interstitial H in amorphous In-Ga-Zn oxide (In:Ga:Zn = 10:1:1), 177-atom sample no. 6, Fermi level at the conduction band minimum, against ½H2 by DD-PBE0 (remark: a learned potential made the glass; the activation energy is too high, to judge by measurements) → E_form,min + E_mig (long-range), charge +1 -0.05 eV
amorphous indium zinc oxide (In:Zn = 1:5 in atomic ratio) with interstitial hydrogen, realization no. 6 of the 150-atom cell, electron chemical potential at the CBM, atomic reference ½H2 by HISS (remark: a learned potential made the glass; the activation energy is too high, to judge by measurements) → E_form,min + E_mig (long-range), charge +1 0.33 eV
interstitial H in amorphous In-Sn-Zn oxide (In:Sn:Zn = 4:1:1), 150-atom sample no. 5, Fermi level at the conduction band minimum, against ½H2 by HISS (remark: a learned potential made the glass; the activation energy is too high, to judge by measurements on In-Ga-Zn oxides) → E_form,min + E_mig (long-range), charge +1 0.07 eV